First-principles data

| Crystal | Space group | Case | Method | Remark | Result |
|---|---|---|---|---|---|
| Li3InGa | R3m | (11-20) surface, 9.2 Å film | RPBE | doubtful | N(E) within ~0.2 eV of EF 0.316 states/eV per atom |
| SrCu2Sb2 | P4/nmm | (100) surface, 11.5 Å film | DFT-r2SCAN | - | N(E) within ~0.2 eV of EF 0.295 states/eV per atom |
| In₂B | Pnnm | - | PBE+D4 | - | N(E) within ~0.2 eV of EF 0.326 states/eV per atom |
| TiTa₂W₃ | P2/m | - | DFT-r2SCAN | - | N(E) within ~0.2 eV of EF 0.901 states/eV per atom |
| ScCd₃ | - | (0001)-oriented slab, thickness: approx. 10 Å | DFT-r2SCAN | doubtful | N(E) within ~0.2 eV of EF 0.571 states/eV per atom |
| AuAg3 | - | (0001) film, about 9 Å thick, with Mg for the outermost Ag | DFT-PBE | doubtful | N(E) within ~0.2 eV of EF 0.281 states/eV per atom |
| Li₄Ag₂PbBi | R3m | - | PBE+D3 | - | N(E) within ~0.2 eV of EF 0.203 states/eV per atom |
| Mn₂FeSn | Ama2 | (1 0 0) slab, 8.6 Å thick layer | DFT-PBE | doubtful | N(E) within ~0.2 eV of EF 1.038 states/eV per atom |
| 4H-silver | - | (0001) slab, 7.0 Å thick layer | DFT-PBE | doubtful | N(E) within ~0.2 eV of EF 0.310 states/eV per atom |
| CoNi₂Si₆ | P-3m1 | (10-10) slab, 13.0 Å thick layer | DFT-PBEsol | - | N(E) within ~0.2 eV of EF 0.306 states/eV per atom |
| rock-salt yttrium antimonide | Fm-3m | (0 0 1) slab, 12.2 Å thick layer | DFT-PBEsol | - | N(E) within ~0.2 eV of EF 0.143 states/eV per atom |
| Zr₂CN | R-3m | (10-10) slab, 5.6 Å thick layer | DFT (LDA) | - | N(E) within ~0.2 eV of EF 0.607 states/eV per atom |
| ordered W₀.₅Mo₀.₅Ge₀.₅Si₁.₅ | Amm2 | (0 1 0) slab, 9.1 Å thick layer | DFT-PBEsol | - | N(E) within ~0.2 eV of EF 0.472 states/eV per atom |
| rock-salt hafnium nitride | Fm-3m | (1 1 0) slab, 9.6 Å thick layer | DFT-PBEsol | doubtful | N(E) within ~0.2 eV of EF 0.383 states/eV per atom |
| tantalum disulfide (TaS₂) | R-3m | - | DFT (LDA) | - | N(E) within ~0.2 eV of EF 0.486 states/eV per atom; average band velocity magnitude at EF 5.327 10⁵ m/s |
| AlCo | P-6m2 | - | DFT-PBE | - | N(E) within ~0.2 eV of EF 0.642 states/eV per atom; average band velocity magnitude at EF 4.509 10⁵ m/s; spin polarisation of the electronic states near the Fermi level -15.19 %; largest local magnetic moment (spin contribution) 0.651 μ_B |
| TaMoS₄ | Pmmn | 2D sheet, number of layers: 2 | DFT-PBE | - | N(E) within ~0.2 eV of EF 0.439 states/eV per atom |
| Au | - | (111) film, about 7 Å thick | DFT-PBEsol | - | N(E) within ~0.2 eV of EF 0.317 states/eV per atom |
| RuNiAl₄ | R-3m | (11-20) slab, 8.1 Å thick layer | DFT-PBEsol | - | N(E) within ~0.2 eV of EF 0.469 states/eV per atom |
| ordered TaAs₀.₅P₀.₅ | - | (010)-oriented slab, ~8 Å thick ({100} of the parent tetragonal lattice), outermost As replaced by Sb | DFT (LDA) | - | N(E) within ~0.2 eV of EF 0.599 states/eV per atom |
| cobalt (Co) | - | (111)-oriented slab, roughly 8 Å in thickness, outermost Co sites occupied by Pt | DFT-PBEsol | - | N(E) within ~0.2 eV of EF 0.928 states/eV per atom; spin polarisation of the electronic states near the Fermi level -52.51 %; largest local magnetic moment (spin contribution) 1.742 μ_B |
| hexagonal tungsten mononitride | P-6m2 | (11-20) slab, 5.7 Å thick layer | DFT-r2SCAN | doubtful | N(E) within ~0.2 eV of EF 0.230 states/eV per atom |
| TiMoC₂ | R-3m | (11-20) slab, 4.5 Å thick layer | DFT-r2SCAN | - | N(E) within ~0.2 eV of EF 0.371 states/eV per atom |
| NbSiC₂ | R3m | (11-20) slab, 9.6 Å thick layer | DFT-PBE | - | N(E) within ~0.2 eV of EF 0.316 states/eV per atom |